First-principles data

pristine Ru(10-10), reaction MoCl5 → MoCl4* + Cl* at a full inhibitor layer of (dimethylamino)trimethylsilane (bound by SiMe3(NMe2) → SiC5H14N* + ½ H2; 2.2 per nm²), less one molecule per cell,, supercell area of 0.92 nm² by rev-vdW-DF2//r2SCAN+rVV10 (remark: not checked against measurements; its electronic state is in doubt; r2SCAN+rVV10's magnetism here may be an artefact) → transition-state energy referenced to the reactants at infinite separation -5.53 eV, ETS − EIS, with the adsorbed state as initial state (IS) 0.47 eV, transition-state destabilization by the inhibitor (positive if raised), inhibited minus uninhibited surface at their respective best sites 1.21 eV, reaction energy before product desorption, relative to the separated reactants -6.13 eV